First-principles data

W₅MoN₆ in P3m1 was studied in GGA-PBEsol, where its density of states within about 0.4 eV of the Fermi level equals 0.662 states/eV per atom.

RuCoNi₂Si₈ in R3̄m (uniaxially strained by -2% along [11̄00]) was studied in GGA-PBEsol, where its density of states within about 0.4 eV of the Fermi level equals 0.269 states/eV per atom, its energy relative to the unstrained cell equals 2.912 meV/atom and its uniaxial stress, positive in tension equals -3.471 GPa.